Computed values

r2SCAN+rVV10 run on CdZnTe2 (I-42d) finished: ρ = 5.77 g/cc, cohesive energy (E_coh) = 2.53 eV/atom